Computed values

* α-Al2O3 (R-3c), interstitial H, charge -1, no free-carrier scattering, averaged over directions: r²SCAN + T-matrix and Boltzmann transport (remark: this method missed its lab check on dopants that give free carriers; the defect's scattering is probably a little low) concentration of defects at which the phonon thermal conductivity at 300 K falls by 10% 6.2e+19 cm⁻³
* monoclinic HfO2, rhodium at an interstitial site, q = +3: r²SCAN O Bader charge averaged over 4 atoms located 2.0 Å from the center of the defect -1.19 e, O Bader charge averaged over 2 atoms located 2.2 Å from the center of the defect -1.24 e, Hf Bader charge averaged over 2 atoms located 2.6 Å from the center of the defect 2.58 e, Hf Bader charge averaged over 2 atoms located 3.0 Å from the center of the defect 2.65 e, O Bader charge averaged over 2 atoms located 3.1 Å from the center of the defect -1.35 e, Hf Bader charge averaged over 2 atoms located 3.3 Å from the center of the defect 2.65 e
* P substituting for Co at the coincidence interface of Si-terminated CoSi2(111) with two sheets of graphene, one solute atom per 1.10 nm², matched at 3:7 surface cells, rotated by 10.9°, graphene strained by 0.1% and 0.1%: r²SCAN+rVV10 (remark: the same calculation in r2SCAN missed its lab check; an idealized interface, with no sites tried inside the graphene) ΔW_sep per solute atom (Rice-Wang), solute on the CoSi2 fracture surface, negative for embrittlement 0.02 eV, change in Griffith work of interfacial separation due to the solute, per unit area, solute on the CoSi2 free surface after cleavage 0.00 J/m2
* InGaZnO4 with an amorphous structure, O atom (bonded to 1 In, 1 Ga and 2 Zn; 3.20 Å from the defect) at an O vacancy (charge 0; the missing O was bonded to 2 In, 1 Ga and 1 Zn; nearest metals Ga at 1.4 Å, In at 2.0 Å, Zn at 2.5 Å, In at 2.7 Å and Zn at 3.2 Å): r²SCAN (remark: such values missed their lab check; a learned potential made the glass) C_Q(¹⁷O) -3.42 MHz, quadrupolar asymmetry 0.70
* amorphous phase of In-Ga-Zn-O with 1:2:1 cation stoichiometry, Zn atom (bonded to 4 O; to 5 O without the defect; 2.62 Å from the defect) at an O vacancy (charge +2; the missing O was bonded to 1 In and 2 Ga; nearest metals Ga at 2.0 Å, In at 2.4 Å, Ga at 2.6 Å, Zn at 2.6 Å and In at 3.2 Å): HSE06 on r²SCAN geometries (remark: such values missed their lab check; a learned potential made the glass; includes a lasting rearrangement of the glass) electric quadrupole interaction constant C_Q(⁶⁷Zn) -17.5 MHz
* p(2×2) asymmetric-dimer reconstruction of clean Si(100), C atom (bonded to 3 H and Al) of intact adsorbed AlHMe2, adsorption density 0.85 nm⁻²: r²SCAN+rVV10 (remark: at best metastable, as a reacted form is lower) carbon–hydrogen bond length 1.09 Å, carbon–aluminum bond length 1.93 Å, z − z(top heavy atom of the adsorbate-free surface) 1.7 Å
* a-TiO2 with an OH site density of 4.1 sites/nm², reaction O-H* + HfCl4 → O-HfCl3* + HCl at a full inhibitor layer of pyridine (bound by pyridine + H* → C5H6N*; 1.4 per nm²), less one molecule per cell,, 10 Pa gas pressure, 1.46 nm² cell: transition-state theory on rev-vdW-DF2//r²SCAN+rVV10 (remark: not checked against measurements; one patch of a glass that a learned potential made; with estimated vibrations) base-10 logarithm of the per-site net rate in s⁻¹ at 150 °C, assuming no competing reactions -2.2, base-10 logarithm of the per-site net rate in s⁻¹ at 250 °C, assuming no competing reactions 0.7, base-10 logarithm of the per-site net rate in s⁻¹ at 350 °C, assuming no competing reactions 2.7
* the gas-phase dissociative ionization e⁻ + SiH(SiH3)2 → Si(SiH3)2 + H⁺ + 2 e⁻: CCSD(T)//ωB97X-D3(BJ) (remark: not checked against measurements) 0 K thermochemical limit for the reaction 16.67 eV